LaBr2F (P63/mmc); r²SCAN+D3; net spin moment 0.00 μB per atom
rhombohedral Hf2 P1 S2 (R-3m, #166); r²SCAN; computed E$_{gap}$ 0.00 eV
Zn ZIF with Br at position 2 and Cl at 4 and 5; our DFT code (PBE-D4); refractive index (RI) 1.506; static dielectric constant 2.58; largest cavity diameter 9.06 angstrom
tetragonal Cu1 Sb2 Th1 (P4/nmm, #129); GGA-PBEsol; volume 23.1 A^3/atom
magnesium-doped InP (dopant concentration 2×10¹⁶/cm³, strain +0.6%); VASP (r²SCAN); impurity binding energy 31.6 meV; RMS radius 3.12 nm; freezeout temperature 99.2 K
ScTiPt2 (Fm-3m); r²SCAN+rVV10; volume 16.6 A^3/atom
hexagonal cadmium metaborate (P6$_3$, #173); r²SCAN; E$_{form}$ -2.25 eV/atom
triclinic H1 O4 Sb2 (P1, #1); r²SCAN; net spin moment 0.00 μB per atom